At the optB88-vdW//rev-vdW-DF2 level, the elementary step CH3C(C)CHC(CH2)CH2* + * → CH3C(C)CC(CH2)CH2* + H* on Ru(10-15) (remark: the same calculation in rev-vdW-DF2 missed its lab check) shows a forward activation barrier from the adsorbed reactant of 0.85 eV.